DFT results

HgLi2GeS2Se2 (Fmm2) (lattice fixed to that of Li2HgSiS2Se2) was studied in PBEsol, where its elastic Debye temperature equals 209.8 K.
Within LDA, MoSiC2 (P-4m2) is found to have a volume of 11 Å³ per atom.
Pt6Cu3AlIn2 (C2/m) was studied in BEEF-vdW, where its density of states within about 0.4 eV of the Fermi level equals 0.253 states/eV per atom.
AuBa2Se2Br (R-3m) was studied in PBEsol, where its volume equals 38 Å³ per atom.
MnS (P6_3/mmc) was studied in r2SCAN (remark: not the ground state), where its magnetic moment equals 2.5 μB per atom.
TiMoPbC (P63mc) was studied in rev-vdW-DF2, where its density of states within about 0.2 eV of the Fermi level equals 0.396 states/eV per atom.
Within SevenNet-0 (machine-learned potential), Pd12Mn3Ta (P4/mmm) is found to have an elastic constant C44 of 59.05 GPa, a Poisson's ratio (Hill average) of 0.356, a longitudinal speed of sound in a polycrystal of 4.035 km/s, a transverse speed of sound in a polycrystal of 1.910 km/s and an elastic Debye temperature of 257.0 K.
Within OFR2, TiBaP2 (R-3m) is found to have a theoretical band gap of 0.0 eV.
Within WC, AlN (Fm-3m) (-1% uniaxial strain along [110]) is found to have a hole mass (harmonic mean over directions) of 0.600 m_e.
Within PBEsol, PtCo2Fe5 (R3m) is found to have a lattice constant a of 4.037 Å, a lattice constant c of 19.89 Å, a density of 10.50 g/cm³, a mean distance to the nearest neighbour of 2.400 Å, a shortest distance from Pt to its first shell of neighbours of 2.505 Å and a longest distance from Pt to its first shell of neighbours of 2.870 Å.
Within rigid-ion Morse (force field), Al2ZnO4 (Cmcm) is found to have a shear modulus (Hill average) of 107.0 GPa, a Young's modulus (Hill average) of 278.6 GPa, a Poisson's ratio (Hill average) of 0.301, a longitudinal speed of sound in a polycrystal of 8.533 km/s, a transverse speed of sound in a polycrystal of 4.551 km/s and an elastic Debye temperature of 744.2 K. When Al2ZnO4 (gahnite, Fd-3m) is measured, the shear modulus is 95.1 GPa (Voigt-Reuss-Hill average, Brillouin scattering). When Al2ZnO4 (spinel, Fd-3m) is measured, the Young's modulus is 242 GPa (ceramic, fully dense).
Within rVV10, C6H14N2Te10 (P-1) is found to have a volume of 18 Å³ per atom.
Si8C2SnGe5 (Fmm2) was studied in WC, where its theoretical band gap equals 0.0 eV.
C9H7N5 (P-1) was studied in HSE06+D3, where its theoretical band gap equals 4.8 eV.
Within r2SCAN, Sc4PSeS2 (Imma) (62% unlike-species pairs, Imma ordering) is found to have a density of states within about 0.4 eV of the Fermi level of 0.460 states/eV per atom and an energy relative to the P2/m order of 15.00 meV/atom.
B2PN (I-42d) was studied in GFN1-xTB (tight binding), where its transverse speed of sound in a polycrystal equals 8.025 km/s and its elastic Debye temperature equals 1280 K.